Calculated properties

Magnesium-site aluminum in Mg₄Se₃S [No. 31] (2a site (0, 0.83, 0.48), most favorable growth conditions for the defect) was studied in r2SCAN+rVV10 with HSE06 band edges (remark: further charges may be stable), where its formation energy for E_F in the middle of the band gap equals -0.42 eV.

Within r2SCAN with HSE06 band edges, oxygen-site nitrogen in W₂CuYO₈ [No. 2] (Wyckoff 2i, x = 0.46, y = 0.3, z = 0.52, growth conditions giving the defect its lowest formation energy) (remark: further charges may be stable) is found to have a formation energy for E_F in the middle of the band gap of 2.52 eV.

Within r2SCAN with HSE06 band edges, a copper monovacancy in HfInCuS₄ [No. 74] (growth conditions most conducive to defect formation) is found to have a formation energy for E_F in the middle of the band gap of 0.33 eV.

Selenium-site chlorine in RuBiSe [No. 14] (growth conditions most conducive to defect formation) was studied in r2SCAN with HSE06 band edges (remark: further charges may be stable), where its formation energy for E_F in the middle of the band gap equals 1.36 eV.

Within r2SCAN+rVV10 with HSE06 band edges, a gold monovacancy in Bi₄Au₃Y₃ [No. 220] (growth conditions most conducive to defect formation) is found to have a formation energy for E_F in the middle of the band gap of 0.56 eV.

Within r2SCAN with HSE06 band edges, calcium-site europium in CaAl₂O₇B₂ [No. 167] (growth conditions most conducive to defect formation) is found to have a formation energy for E_F in the middle of the band gap of 0.22 eV.

A silver monovacancy in SnAg₂BaSeS₃ [No. 1] (1a site (0, 0, 0), most favorable growth conditions for the defect) was studied in r2SCAN+rVV10 with HSE06 band edges, where its formation energy for E_F in the middle of the band gap equals -0.31 eV.

Within r2SCAN with HSE06 band edges, an oxygen monovacancy in calcium metavanadate [No. 12] (Wyckoff 4i, x = 0.09, y = 0, z = 0.73, growth conditions giving the defect its lowest formation energy) (remark: further charges may be stable) is found to have a formation energy for E_F in the middle of the band gap of 1.40 eV.

A barium monovacancy in CaBaO₂ [No. 62] (growth conditions most conducive to defect formation) was studied in r2SCAN with HSE06 band edges (remark: further charges may be stable), where its formation energy for E_F in the middle of the band gap equals 0.42 eV.

Li on Hg's site in Hg3ZnS4 [P-43m] (in the growth that favours it most) was studied in r2SCAN+rVV10 with HSE06 band edges (remark: further charges may be stable), where its formation energy for E_F in the middle of the band gap equals 0.31 eV.

Within r2SCAN with HSE06 band edges, vanadium-site molybdenum in VCu₂RbS₄ [No. 40] (growth conditions most conducive to defect formation) (remark: further charges may be stable) is found to have a formation energy for E_F in the middle of the band gap of 0.20 eV.

S vacancy in La3CoWO6S3 [P63/m] (in the growth that favours it most) was studied in r2SCAN with HSE06 band edges (remark: further charges may be stable), where its formation energy for E_F in the middle of the band gap equals 0.47 eV.

Within r2SCAN+rVV10 with HSE06 band edges, a tellurium monovacancy in In₂ZnTeSe₃ [No. 1] (growth conditions most conducive to defect formation) is found to have a formation energy for E_F in the middle of the band gap of 1.55 eV.

Within r2SCAN with HSE06 band edges, sulfur-site fluorine in ZnMg₃S₄ [No. 215] (growth conditions most conducive to defect formation) (remark: further charges may be stable) is found to have a formation energy for E_F in the middle of the band gap of 0.91 eV.

Within r2SCAN with HSE06 band edges, O vacancy in Lu2Mo3O12 [Pbcn] (site 8d at 0.24 0.32 0.48, in the growth that favours it most) is found to have a formation energy for E_F in the middle of the band gap of 1.04 eV.

Within r2SCAN with HSE06 band edges, a zirconium-on-lutetium antisite in Zr₃Lu₄O₁₂ [No. 1] (1a site (0.09, 0.55, 0.25), most favorable growth conditions for the defect) (remark: further charges may be stable) is found to have a formation energy for E_F in the middle of the band gap of -1.50 eV.